Simulation summary

| compound | space group | system | functional | remark | formation energy [eV] |
|---|---|---|---|---|---|
| wurtzite cadmium sulfide | - | neutral V_S defect, Cd-rich case, periodic cell with 36 atoms | PBE+D3(BJ) | doubtful: it includes the strain energy of another functional's geometry | 1.8 |
| Mo3VS7Se | Cm | neutral Se-on-S antisite (site 3 of 7), 24-atom cell, from the pure elements | r2SCAN+rVV10 | doubtful: it includes the strain energy of another functional's geometry | 0.6 |
| Ag3 Li1 O2 | Ibam, #72 | neutral V_Li defect, relative to the pure elements, supercell of 24 atoms | PBEsol+D3 | doubtful: it includes the strain energy of another functional's geometry | 4.0 |
| ordered SnS0.5Se1.5 | P3m1, #156 | neutral Se_Sn defect (next to 6 Se), relative to the pure elements, supercell of 24 atoms | LAK | doubtful: it includes the strain energy of another functional's geometry | 2.1 |
| Sb6 Se2 Te7 | C2/m, #12 | neutral Sb_i defect, relative to the pure elements, supercell of 30 atoms | DFT-LDA | - | 1.8 |
| Al3 Pt2 | P-3m1, #164 | neutral V_Pt defect, Al-rich case, periodic cell with 45 atoms | DFT (PBE) | - | 0.6 |
| Ge1 O8 Si2 Sn1 | C2, #5 | neutral Ge_Si defect, relative to the pure elements, supercell of 24 atoms | MACE-MPA-0 (machine-learned potential) | - | 3.5 |
| BaPbZr2O6 | Amm2 | neutral O vacancy (6-fold site), 30-atom cell, from the pure elements | DFT (PBEsol) | - | 6.3 |
| In3AsSb2 | Cm | neutral As-on-Sb antisite, under +2.25% of biaxial strain in the (001) plane, 30-atom cell, from the pure elements | r2SCAN meta-GGA | - | -0.2 |
| As1 Ga6 P5 | Pmm2, #25 | neutral As_P defect (site 2 of 3), relative to the pure elements, supercell of 24 atoms | DFT (PBEsol) | doubtful: it includes the strain energy of another functional's geometry | 0.2 |
| Mo1 Nb1 S8 W2 | P-6m2, #187 | neutral V_S defect (site 2 of 4), relative to the pure elements, supercell of 36 atoms | DFT-LDA | doubtful: it includes the strain energy of another functional's geometry | 3.2 |
| calcium carbide | I4/mmm, #139 | neutral V_C defect, Ca-rich case, periodic cell with 48 atoms | DFT (PBEsol) | - | 3.0 |
| Ag2 Mg1 | C2/m, #12 | neutral V_Ag defect (site 2 of 3), Ag-rich case, periodic cell with 36 atoms | DFT (PBE) | - | 0.9 |
| Co2 Ta1 | R-3m, #166 | neutral V_Co defect (site 2 of 2), Co-rich chemical potentials, 24 atoms per supercell, biaxial ε_∥ = +1% in (111) | DFT (PBE) | doubtful: it includes the strain energy of another functional's geometry | 2.1 |
| hafnium(IV) nitride | I-43d, #220 | neutral V_N defect, N-rich case, periodic cell with 28 atoms | r2SCAN meta-GGA | doubtful | 5.0 |
| Mo4SSe7 | Cm | neutral Mo vacancy (site 4 of 4), 24-atom cell, from the pure elements | MACE-MPA-0+D3(BJ) (machine-learned potential) | - | 3.9 |
| boron phosphide | - | neutral V_B defect in a sheet, P-rich case, periodic cell with 32 atoms | MACE-MPA-0+D3(BJ) (machine-learned potential) | - | 2.6 |
| Y3Sc2GaN6 | P3m1 | neutral Ga-on-Sc antisite (site 1 of 2), 36-atom cell, from the pure elements | DFT (PBE) | doubtful: it includes the strain energy of another functional's geometry | 4.2 |
| Mo1 Se2 Te2 Ti1 | P3m1, #156 | neutral Se_Te defect (next to 3 Mo), relative to the pure elements, supercell of 24 atoms | r2SCAN meta-GGA | doubtful: it includes the strain energy of another functional's geometry | -0.6 |
| C1 I1 Y1 | - | neutral V_Y defect in a sheet, relative to the pure elements, supercell of 24 atoms | r2SCAN meta-GGA | - | 4.1 |
| Ag3 Cu2 In1 | P-6m2, #187 | neutral Cu_In defect, relative to the pure elements, supercell of 24 atoms | DFT (PBEsol) | doubtful: it includes the strain energy of another functional's geometry | -0.1 |
| pyrite-type ruthenium ditelluride | - | neutral V_Te defect, Te-rich case, periodic cell with 24 atoms | r2SCAN meta-GGA | - | 3.7 |
| ordered CdSe0.4Te0.6 | Cm, #8 | neutral V_Cd defect (site 1 of 5), relative to the pure elements, supercell of 30 atoms | RPBE | doubtful: it includes the strain energy of another functional's geometry | 2.6 |
| Mo1 Se1 Te1 | P-6m2, #187 | neutral Se_Mo defect (next to 6 Se), relative to the pure elements, supercell of 24 atoms | DFT-LDA | doubtful: it includes the strain energy of another functional's geometry | 4.1 |